Simulation summary

r²SCAN with HSE06 band edges run on GaN(10-10)/TiTe interface (remark: this method failed its lab check) finished: electron barrier = 0.30 eV, hole barrier = 2.85 eV
r²SCAN+rVV10 with HSE06 band edges run on Sb(0001) coating on La2SiO5(−101) (X1 oxyorthosilicate structure) finished: electron barrier = 3.65 eV
r²SCAN with HSE06 band edges run on In2AsP(001)/CoSi interface (remark: this method failed a lab check: a barrier's change between two contacts on one III–V crystal; this method failed a lab check: a barrier's change between two nitrides or other such compounds on Si or Ge) finished: electron barrier = 0.00 eV, hole barrier = 0.76 eV
r²SCAN+rVV10 with HSE06 band edges run on cubic ScS(100) on a monoclinic Ga2O3(100) substrate (remark: this method failed a lab check: a barrier's change between two metals on one substrate) finished: electron barrier = -0.14 eV, hole barrier = 4.30 eV
r²SCAN with HSE06 band edges run on 4H-SiC(0001)/RuB2 interface (remark: this method failed its lab check) finished: electron barrier = 2.02 eV, hole barrier = 1.12 eV
r²SCAN+rVV10 with HSE06 band edges run on cubic LaPd3(100) on an orthorhombic YF3(010) substrate (remark: this method failed a lab check: a barrier's change between two metals on one substrate) finished: electron barrier = 2.44 eV, hole barrier = 7.87 eV
r²SCAN with HSE06 band edges run on Ba on c-BN(001) (remark: this method failed its lab check) finished: electron barrier = 3.23 eV, hole barrier = 2.55 eV
r²SCAN+rVV10 with HSE06 band edges run on monolayer ZrS3 on RuAl(110) (remark: the sheet didn't stay whole; this method failed a lab check: a barrier's change between two contacts, against spectra) finished: electron barrier = 0.409 eV, hole barrier = 1.615 eV
r²SCAN+rVV10 with HSE06 band edges run on hexagonal Zr(10-11) on an orthorhombic BaMgF4(010) substrate (remark: this method failed a lab check: a barrier's change between two metals on one substrate) finished: electron barrier = 1.70 eV, hole barrier = 7.76 eV
r²SCAN+rVV10 with HSE06 band edges run on Fm-3m Au(100) on P4/nmm SnO(001) (remark: this method failed a lab check: a barrier's change between two metals on one substrate) finished: electron barrier = -0.23 eV, hole barrier = 0.47 eV
r²SCAN+rVV10 with HSE06 band edges run on K(110) coating on CaO(001) (rock salt structure) finished: electron barrier = 2.23 eV
r²SCAN with HSE06 band edges run on Nb4N5 on 3C-SiC(001) (remark: this method failed its lab check) finished: electron barrier = 1.03 eV, hole barrier = 1.20 eV
r²SCAN with HSE06 band edges run on Si(110)/YGa2 interface (remark: this method failed its lab check) finished: electron barrier = 0.41 eV, hole barrier = 0.71 eV
r²SCAN+rVV10 with HSE06 band edges run on tetragonal Ni3P(110) on a rock-salt MgO(100) substrate (remark: this method failed a lab check: a barrier's change between two metals on one substrate) finished: electron barrier = 3.02 eV, hole barrier = 3.68 eV
r²SCAN+rVV10 with HSE06 band edges run on rutile RuO2(100) on a cubic BP(110) substrate (remark: this method failed a lab check: a barrier's change between two metals on one substrate) finished: electron barrier = 1.44 eV, hole barrier = 0.51 eV
r²SCAN+rVV10 with HSE06 band edges run on tetragonal Ti5Se4(100) on a half-Heusler VFeSb(110) substrate (remark: this method failed a lab check: a barrier's change between two metals on one substrate) finished: electron barrier = 0.74 eV, hole barrier = 0.71 eV
r²SCAN+rVV10 with HSE06 band edges run on hexagonal TaSi2(10-10) on a zircon-type YVO4(100) substrate (remark: this method failed a lab check: a barrier's change between two metals on one substrate) finished: electron barrier = 0.36 eV, hole barrier = 4.10 eV
r²SCAN with HSE06 band edges run on Cd2SeTe(001)/Na interface (remark: this method failed a lab check: a barrier's change between two contacts on one III–V crystal; this method failed a lab check: a barrier's change between two nitrides or other such compounds on Si or Ge) finished: electron barrier = -0.40 eV, hole barrier = 1.50 eV
r²SCAN+rVV10 with HSE06 band edges run on fcc Pt(100) on a cubic ZnSe2(100) substrate (remark: this method failed a lab check: a barrier's change between two metals on one substrate) finished: electron barrier = 1.51 eV, hole barrier = 0.14 eV
r²SCAN+rVV10 with HSE06 band edges run on fcc Pt(100) on a monoclinic NdCuS2(011) substrate (remark: this method failed a lab check: a barrier's change between two metals on one substrate; 4f levels left out) finished: electron barrier = 1.14 eV, hole barrier = 0.93 eV
r²SCAN with HSE06 band edges run on Si(100)/C49-TiSi2 interface, with segregated La (remark: this method failed its lab check) finished: electron barrier = 0.07 eV, hole barrier = 1.05 eV
r²SCAN+rVV10 with HSE06 band edges run on L12 VRh3(100) on a tetragonal ZrO2(001) substrate (remark: this method failed a lab check: a barrier's change between two metals on one substrate) finished: electron barrier = 1.70 eV, hole barrier = 3.99 eV
r²SCAN with hybrid band edges run on a-Y0.8Si0.2O1.6/InGaSb2 stack (remark: a learned potential made the glass; this method failed its lab check) finished: electron barrier = 3.152 eV, hole barrier = 2.999 eV
r²SCAN+rVV10 with HSE06 band edges run on tetragonal Ta4N5(001) on a cubic CaSe(100) substrate (remark: this method failed a lab check: a barrier's change between two metals on one substrate) finished: electron barrier = 0.36 eV, hole barrier = 2.49 eV